LiAlSiS4 (I-4)
functional: HSE06 hybrid DFT
heat of formation: -1.11 eV per atom

Ta-W-Al compound Ta3W2Al3 (P6_3/mcm)
functional: GGA-PBE
heat of formation: -0.12 eV per atom

thorium antimonide (ThSb) (Pm-3m)
functional: GGA-PBE
heat of formation: -0.81 eV per atom

sodium tin sulfide (Na4SnS4) (P-42_1c)
functional: GGA-PBE
heat of formation: -0.98 eV per atom

CaFeO2Cl (C2/m)
functional: GGA-PBE
heat of formation: -2.00 eV per atom

KCo3O6 (C2)
functional: r2SCAN+U
heat of formation: -1.24 eV per atom

La-Ir-Au compound La2IrAu (P2_1/m)
functional: r2SCAN meta-GGA
heat of formation: -0.89 eV per atom

Sr3(OH)2F4 (I4/mmm)
functional: r2SCAN+rVV10
heat of formation: -3.23 eV per atom

gallium niobium oxide (GaNbO4) (P2_12_12)
functional: r2SCAN meta-GGA
heat of formation: -2.50 eV per atom

CaCoH3 (Pm-3m), no spin
functional: r2SCAN meta-GGA
heat of formation: -0.41 eV per atom

calcium samarium beryllium oxide (CaSm2BeO5) (Pmc2_1)
functional: HSE06 hybrid DFT
heat of formation: -3.27 eV per atom

Lu3(PO4)F6 (C222)
functional: r2SCAN+rVV10
heat of formation: -3.83 eV per atom

potassium iron sulfide (KFe2S2) (I4/mmm)
functional: r2SCAN+rVV10
heat of formation: -0.82 eV per atom

magnesium aluminum chromium oxide (MgAlCrO4) (P4_122)
functional: r2SCAN+U
heat of formation: -2.98 eV per atom

CuMnCrO4 (Imma)
functional: r2SCAN meta-GGA
heat of formation: -1.87 eV per atom

potassium bismuth iron oxide (KBiFe2O5) (C2/c)
functional: r2SCAN+U
heat of formation: -1.65 eV per atom

rubidium beryllium fluoride (RbBe2F5) (P321)
functional: r2SCAN+rVV10
heat of formation: -3.46 eV per atom

barium nickel germanide (Ba2NiGe3) (P6/mmm)
functional: r2SCAN meta-GGA
heat of formation: -0.59 eV per atom

potassium sodium aluminum hydride (K3NaAlH6) (P-3m1)
functional: r2SCAN meta-GGA
heat of formation: -0.27 eV per atom

rubidium thallium zinc oxide (Rb4Tl4ZnO5) (I-4)
functional: r2SCAN+rVV10
heat of formation: -0.99 eV per atom

Cs2CuCo(CN)6 (Fm-3m), no spin
functional: r2SCAN+rVV10
heat of formation: -0.06 eV per atom

lithium thallium bromide (Li5Tl3Br12) (P1)
functional: r2SCAN+rVV10
heat of formation: -1.17 eV per atom

tungsten rhenium boride (W3Re2B2) (C2/c), spin-restricted
functional: r2SCAN meta-GGA
heat of formation: -0.18 eV per atom

Pd6AlGe2 (P-62m)
functional: GGA-PBE
heat of formation: -0.60 eV per atom

GeSiC2 (I-42d)
functional: r2SCAN meta-GGA
heat of formation: 0.03 eV per atom

lithium barium indium sulfide (LiBa2InS4) (C2)
functional: r2SCAN meta-GGA
heat of formation: -1.69 eV per atom

NiMn12Cl20F6 (P-3)
functional: r2SCAN+U+rVV10
heat of formation: -1.85 eV per atom

potassium chromium fluoride (KCrF4) (P4/mbm)
functional: r2SCAN+U
heat of formation: -3.09 eV per atom

beryllium chromium fluoride (BeCrF4) (C2/c)
functional: r2SCANh
heat of formation: -3.17 eV per atom

CsCr2F5 (C2/m)
functional: r2SCAN+U
heat of formation: -2.80 eV per atom

actinium cadmium indium oxide (AcCdInO4) (Pnma)
functional: r2SCAN meta-GGA
heat of formation: -2.23 eV per atom

η-TiNi3 (P63/mmc)
functional: r2SCAN meta-GGA
heat of formation: -0.47 eV per atom
experiment: formation enthalpy -140.16 kJ/mol (298 K)